Simulation summary

PBEsol on HSE06 geometries gives nitrogen on a lattice site neighboring the oxygen interstitial (N_Si–Oᵢ) in diamond cubic Si (charge 0, spin 1/2, about C1 symmetry, nucleus: Si with 4 Si at 2.35 to 2.36 Å, 3.72 Å from the atom with the most spin) a net spin on the atom (in its Voronoi cell) of 0.035 electrons.

DD-PBE0 on HSE06 geometries gives chlorine substituting for carbon neighboring a vacancy on the silicon sublattice (ClC–VSi) in 4H-SiC (4H polytype, charge +1, spin 1, on the hexagonal site of Si and the quasi-cubic site of C, about Cs symmetry, nucleus: Si with 4 C at 1.83 to 1.91 Å, 3.18 Å from the atom with the most spin, mean of 2 alike) a net spin on the atom (in its Voronoi cell) of 0.005 electrons.